compound & system & functional & remark & result \\
\hline
non-crystalline SiO$_2$ bearing 4.1 fluorine atoms per nm² & etch step (*O)SiF3 + *Si-F → *O-*Si + SiF4(g), where the two that stay were already bonded before the step (SiF4 leaving, with a neighbour's F; once the site has reacted with 1 HF), Si site, reactant r(Si-F) = 1.56, 1.57, 1.57 Å and r(Si-O) = 1.61 Å, rupture of the 1.61 Å bond, A$_{cell}$ = 1.45 nm² & RPBE//r2SCAN+rVV10 & r2SCAN+rVV10 missed its lab check on barriers; one patch of a glass that a learned potential made; one site of one small amorphous model; the saddle covers only part of the step; the saddle may be that of another motion; the surface is metastable, as it has a lower form & kinetic barrier 2.66 eV; effective barrier (largest energy rise from an earlier to a later state along the pathway, including desorption) 2.66 eV \\
GeSe$_2$ (amorphous) & reaction Ge-Se + HBr → Ge-Br + H-Se of one molecule with one Ge-Se bond, single 2.39 Å bond picked for low TS energy, attacked Ge 4-fold coordinated by Se, leaving Se 2-fold coordinated by Ge, bond angle at that Se 103° & r2SCAN on r2SCAN+rVV10 geometries & barely checked against measurements; a learned potential made the glass; probably about 0.2 eV too low, to judge by coupled cluster on molecules; the highest of 3 saddles; a higher saddle may lie on the way & E$_{act}$ with respect to the molecule's most favorable state next to the bond 0.51 eV \\
(0001)-oriented beta-Si$_3$N$_4$ with surface concentrations of 6.0 NH$_2$/nm2 and 6.0 NH/nm2 & reaction N-WF3(NH2)2* + NH3 → N-WF2(NH2)3* + HF (co-reactant's ligand exchange; following N-H* + WF6 → N-WF5* + HF and then N-WF5* + NH3 → N-WF4(NH2)* + HF and then N-WF4(NH2)* + NH3 → N-WF3(NH2)2* + HF; the grafted W is bonded to one N of the surface; one surface proton has also moved), 1.50 nm² supercell & RPBE//r2SCAN+rVV10 & r2SCAN+rVV10 missed its lab check on barriers; a higher saddle may lie on the way; other bonds change too & largest minimum-to-saddle energy rise 0.80 eV; effective barrier with desorption included (largest climb from any state to a later one along the reaction path) 1.18 eV \\
otherwise H-terminated Ge(001)-(2×1) & reaction Ga(C2H5)3(g) → Ga(C2H5)2* + C2H5* (dissociative adsorption) at the two atoms of one dimer (bare Ge and bare Ge), 2.56 nm² surface cell & RPBE//r2SCAN+rVV10 & r2SCAN+rVV10 missed its lab check on barriers & energy barrier measured from the adsorbed state 0.52 eV; relative energy of the transition state (zero = separated reactants) 0.89 eV; activation energy for the back reaction 1.90 eV; ΔE‡_overall, largest rise from any state to a subsequent one 0.89 eV \\